Calculated properties

A vanadium-for-Mg substitution in periclase (MgO) (most favourable atomic arrangement for each defect charge) was studied in DD-r2SCAN (remark: the supercell may bias an open shell's anisotropy; not checked against measurements), where its isotropic elastic dipole in charge state 0 (positive for lattice expansion) equals 2.5 eV.

Within DD-r2SCAN, a Te-for-As substitution (TeAs) in zinc-blende GaAs (most favourable atomic arrangement for each defect charge) is found to have an elastic dipole P at charge +1, Fermi level at the valence band maximum, with Pij = P δij (positive for expansion of the host) of 6.4 eV.

Within DFT-HSE06, a Sn-for-Zn substitution (SnZn) in zinc-blende ZnS (F-43m, cubic) (most favourable atomic arrangement for each defect charge) (remark: not checked against measurements) is found to have an elastic dipole P at charge +2, Fermi level at the valence band maximum, with Pij = P δij (positive for expansion of the host) of 8.9 eV.

A Ga antisite on the P site (GaP) in zinc-blende GaP (F-43m, cubic) (most favourable atomic arrangement for each defect charge) was studied in DFT-HSE06 (remark: not checked against measurements), where its elastic dipole P at charge -2, Fermi level at the valence band maximum, with Pij = P δij (positive for expansion of the host) equals 5.1 eV.

Within DFT-PBEsol, Zn at an interstitial site (Zn_i) in zinc-blende AlAs (F-43m, cubic) (at the global minimum of its migration energy profile) (remark: not checked against measurements) is found to have an elastic dipole P at charge +2, Fermi level at the valence band maximum, with Pij = P δij (positive for expansion of the host) of 5.7 eV.

Sc on Ga's site in zinc-blende GaSb (F-43m) (in its lowest form at each charge) was studied in DFT-HSE06 (remark: not checked against measurements), where its isotropic elastic dipole in charge state 0 (positive for lattice expansion) equals 5.1 eV.

Within DFT-r2SCAN, a Ge-for-Zn substitution (GeZn) in cubic ZnSe (most favourable atomic arrangement for each defect charge) (remark: not checked against measurements) is found to have an elastic dipole P at charge +2, Fermi level at the valence band maximum, with Pij = P δij (positive for expansion of the host) of 5.0 eV.

Within RPBE, Be on Co's site in Co (Fm-3m) (remark: this method missed its lab check) is found to have a one third of the trace of the isotropic elastic dipole tensor, Tr(P)/3 (positive if the defect expands the lattice) of -3.5 eV.

An As-for-Te substitution (AsTe) in zinc-blende CdTe (F-43m, cubic) (most favourable atomic arrangement for each defect charge) was studied in DFT-HSE06 (remark: not checked against measurements), where its elastic dipole P at charge -1, Fermi level at the valence band maximum, with Pij = P δij (positive for expansion of the host) equals -3.9 eV.

Sn on B's site in cubic BAs (F-43m) (in its lowest form at each charge) was studied in DD-r2SCAN (remark: not checked against measurements), where its isotropic elastic dipole in charge state 0 (positive for lattice expansion) equals 21.5 eV.

A Hf-for-In substitution (HfIn) in zinc-blende InP (F-43m, cubic) (most favourable atomic arrangement for each defect charge) was studied in DFT-HSE06, where its elastic dipole P at charge +1, Fermi level at the valence band maximum, with Pij = P δij (positive for expansion of the host) equals 1.0 eV.